Calculated properties

[r2SCAN+U] sodium tetrachlorocobaltate in Pnma: E above hull = 6 meV per atom, D_calc = 2.33 g cm⁻³
[DFT (r2SCAN)] Sr2Au4ZnGe3 in P-4m2: average imaginary part of the interband relative permittivity (800–2500 nm) = 28
[DFT (r2SCAN)] NbIr3 in Pm-3m: V_zz(Nb) = 0.00 ×10²¹ V/m²
[r2SCAN+U] TlFeF3 in Cmmm: 6s orbital population per Tl atom (occupied states) = 1.9, thallium 6s band centre (filled states only, valence band top at zero) = -3.79 eV, 6p orbital population per Tl atom (occupied states) = 0.5, thallium 6p band centre (filled states only, valence band top at zero) = -5.23 eV, 3d orbital population per Fe atom (occupied states) = 6.1, iron 3d band centre (filled states only, valence band top at zero) = -3.36 eV
[DFT (r2SCAN)] HfCu2Au in Pmmn: imaginary part of the interband dielectric function at 0.5 eV = 26, imaginary part of the interband dielectric function at 0.75 eV = 30, imaginary part of the interband dielectric function at 1 eV = 27, imaginary part of the interband dielectric function at 1.25 eV = 21, imaginary part of the interband dielectric function at 1.5 eV = 18, imaginary part of the interband dielectric function at 2 eV = 16
[DFT (r2SCAN)] RuPt5 in P4/mmm: imaginary part of the interband dielectric function at 3 eV = 13, imaginary part of the interband dielectric function at 5 eV = 4.6
[DFT (r2SCAN)] NaPtO3 in R-3: Pt local moment = 0.32 Bohr magnetons, O local moment = 0.18 Bohr magnetons
[r2SCAN+U] Cs2UBr6 in Fm-3m: electron density-of-states effective mass = 7.9 m_0, 300 K effective density of conduction-band states N_C = 5.6e+20 cm⁻³, CB1–CB2 separation within the CBM spin channel = 0.00 eV, exchange splitting between the conduction band minima of the two spin channels = 1.00 eV, m_h* = 7.1 m_0, density-of-states mass m_d* for holes = 3.2 m_0